Q: What does PET-MAD-S 1.6 (machine-learned potential) give for a neutral Rh-on-Al antisite in Nb2RhAl3 [P63/mmc] (36-atom cell, from the pure elements)?
A: The E_form is 0.6 eV.

Task: estimate the PBEsol+SOC result for tetragonal Ti3Au4Al [I4/mmm, tetragonal].
Answer: DOS within ~0.2 eV of EF 0.781 states/eV per atom, largest atomic spin magnetic moment 0.630 μB and maximum absolute local orbital moment 0.024 μB

Q: What does PBEsol give for the (010) surface of PuNiC2 [Amm2] (4.5 Å film)?
A: The DOS within ~0.2 eV of EF is 2.014 states/eV per atom, the near-EF spin polarization is 79.05 % and the largest atomic spin magnetic moment is 4.449 μB.

Task: estimate the r2SCAN+D3(BJ)+SOC result for a (010) slab of orthorhombic Pt5In [Cmmm, orthorhombic] (11.9 Å film) (remark: doubtful: it includes the strain energy of another functional's geometry).
Answer: surface energy per unit area 2.5 J/m2

Task: estimate the HSE06 result for tetragonal BaRuO4 [I4_1/a, tetragonal] (remark: not the ground state).
Answer: calculated band gap 2.1 eV

Q: What does LDA give for neutral interstitial Al in rhombohedral GaAlS3 [R32, rhombohedral] (70-atom cell)?
A: The calculated largest energy gap near the Fermi level is 1.022 eV and the calculated HOMO-LUMO energy gap ΔEHL is 0.000 eV.

Task: estimate the r²SCAN result for Pt2SnBi [Pmmn].
Answer: unit-cell parameter a 4.215 Å, unit-cell parameter b 5.536 Å, lattice parameter c 7.450 Å, density 13.72 g/cc, average nearest-neighbor distance 2.758 Å and minimum interatomic distance 2.719 Å

Q: What does r²SCAN give for SrLaSi4 [I-4m2]?
A: The DOS within ~0.4 eV of EF is 0.293 states/eV per atom.